DFT results

KRa2LaO4 (Cmmm) / r2SCAN, of the electrons alone, at long wavelengths / refractive index n: 1.927 / birefringence: 0.051
anticotunnite Li2S / r2SCAN, of the electrons alone, at long wavelengths / refractive index n: 2.023 / birefringence: 0.019
C4CaN4Se4Zn (I-4) / r2SCAN, of the electrons alone, at long wavelengths / refractive index n: 1.798 / birefringence: 0.093
cesium calcium tantalum oxide CsCaTaO4 (R-3) / r2SCAN, of the electrons alone, at long wavelengths / refractive index n: 1.646 / birefringence: 0.014
copper tantalum nitride CuTaN2 (P21/m) / PBEsol, of the electrons alone, at long wavelengths / refractive index n: 3.661 / birefringence: 0.486
sodium lithium antimonide NaLi2Sb (F-43m) / r2SCAN, of the electrons alone, at long wavelengths / refractive index n: 2.939 / birefringence: 0.000
potassium copper sulfide KCu3S2 (C2/m) / r2SCAN, of the electrons alone / refractive index n: 2.643
F6NaP (R-3m) / r2SCAN, of the electrons alone, at long wavelengths / refractive index n: 1.363 / birefringence: 0.008
Nd14Ti15O39S12 (Pmm2) / r2SCAN, of the electrons alone, at long wavelengths / refractive index n: 2.431 / birefringence: 0.050
olivine-type Al2MgS4 / r2SCAN, of the electrons alone / refractive index n: 2.229 / birefringence: 0.107
calcium lead mercury oxide CaPbHgO4 (P2/m) / r2SCAN, of the electrons alone, at long wavelengths / refractive index n: 2.381 / birefringence: 0.052
cesium gallium fluoride Cs2GaF5 (P4/mmm) / r2SCAN, of the electrons alone, at long wavelengths / refractive index n: 1.429 / birefringence: 0.034
thallium copper selenide TlCuSe (P4/nmm) / r2SCAN, of the electrons alone, at long wavelengths / refractive index n: 3.780 / birefringence: 0.583
silver copper sulfide Ag5Cu3S4 (R-3m) / r2SCAN, of the electrons alone, at long wavelengths / refractive index n: 3.038 / birefringence: 0.202
marcasite-type OsP2 (Pnnm) / r2SCAN, of the electrons alone / refractive index n: 4.021 / birefringence: 0.463
yttrium gallium oxide YGaO3 (P63/mmc) / r2SCAN, of the electrons alone, at long wavelengths / refractive index n: 1.975 / birefringence: 0.016